N12-SX gives a (100) slab of ordered Mg₀.₂Cd₀.₈S [I4̄m2, no. 119] (4.1 Å thick film) a calculated band gap of 3.30 eV. HSE06 hybrid DFT gives a (001) slab of Al₈Ir₂W [Immm, no. 71] (11.0 Å thick film) a calculated band gap of 0.00 eV. CAM-B3LYP gives ZnMg₃Cd₂O₆ [Cm, no. 8] a calculated band gap of 5.99 eV. HSE06 hybrid DFT gives a (110) slab of Ni₂TaMg [P4/mmm, no. 123] (8.7 Å thick film) a calculated band gap of 0.00 eV. DFT-LDA gives a 2D sheet of MoO₂Cl₂ [Cc, no. 9] (1 ML) a calculated band gap of 2.10 eV. HSE06 hybrid DFT predicts that the (110) surface of ScAg4 [I4/m] (9.2 Å film) has a calculated band gap of 0.00 eV. DFT (PBEsol) gives a (110) slab of Ni₃B [I4̄, no. 82] (11.8 Å thick film) a calculated band gap of 0.00 eV. Measurements on bulk Ni3B (Pnma) find a band gap of 0 eV (a metal, no gap). HISS gives a (101) slab of gamma-Rh₂SrAs₂ (19.1 Å thick film) a calculated band gap of 0.00 eV. rev-vdW-DF2 gives As₂Te₂S [C2/m, no. 12] a calculated band gap of 0.21 eV. HSE06 hybrid DFT gives Ta₃Zr₅C₄ [Cm, no. 8] a calculated band gap of 0.00 eV. SOGGA11 gives Ag7AuAlGeSb [Cm] a calculated band gap of 0.00 eV. HSE03 predicts that the (110) surface of Y3Ag2In [P4/mmm] (7.6 Å film) has a calculated band gap of 0.00 eV. MS1 gives the (100) surface of Mg3Hg2Se5 [I-4m2] (4.3 Å film) a calculated band gap of 1.70 eV. HSE06 hybrid DFT gives a film, in (110) orientation, of Pd₂NbZr₃ (~10 Å thick ({110} of the parent cubic lattice)) a calculated band gap of 0.00 eV. vdW-DF2 gives a (001) slab of Al₂Cu₃Ag₂ [C2/m, no. 12] (13.8 Å thick film) a calculated band gap of 0.00 eV. HSE06 hybrid DFT gives a (001) slab of pyrite-type FeTe₂ (15.4 Å thick film) a calculated band gap of 1.23 eV. In the lab, bulk FeTe2 (marcasite, Pnnm) shows a band gap of 0.92 eV (polycrystal, thermal gap, from data above 600 K). DFT (PBEsol) predicts that Sn₅CdSe₆ [C2/m, no. 12] has a calculated band gap of 0.00 eV. DD-RSH-CAM gives VNbZrCaO₈ [I4̄m2, no. 119] a calculated band gap of 5.86 eV. vdW-DF3-opt2 predicts that InZnAu₂Ba [I4̄m2, no. 119] has a calculated band gap of 0.00 eV. HSE06 hybrid DFT gives the (010) surface of LaBiO2Se [P21/m] (8.1 Å film) a calculated band gap of 3.08 eV. HSEsol predicts that Ni₂PtRu₃ [Pmma, no. 51] has a calculated band gap of 0.00 eV. HSE06 hybrid DFT gives the (010) surface of In2PAs [Cm] (4.2 Å film) a calculated band gap of 2.32 eV. r2SCAN meta-GGA gives a (100) slab of CrTiN [P4/nmm, no. 129] (5.9 Å thick film) (remark: doubtful) a calculated band gap of 0.00 eV. vdW-DF2 gives a (010) slab of Cd₃Mg₂STe₄ [Cm, no. 8] (9.0 Å thick film) a calculated band gap of 1.65 eV.